Calculated properties

With DFT-r2SCAN, we obtain for W substituting for Ir at the Σ5 (310)[001] symmetric tilt grain boundary in CsCl-type IrAl (substituting on the most compressed Ir site, one solute atom per 0.85 nm²) (remark: not checked against measurements) a bulk-to-segregation-site energy difference for the solute, substitutional in bulk IrAl as reference (negative = exothermic segregation) of 0.84 eV.